DFT results

Sc2Si3 (space group #191) by r2SCAN, for the best-conducting or the mean polarisation (remark: above a zero of ε1 at 1.10 eV that is too damped to count) => energy of the lowest-lying plasmon mode for the most conducting or the mean polarization 16.71 eV
Cu7S3Cl4 (space group Cm) by r2SCAN, for the best-conducting or the mean polarisation => energy of the lowest-lying plasmon mode for the most conducting or the mean polarization 1.87 eV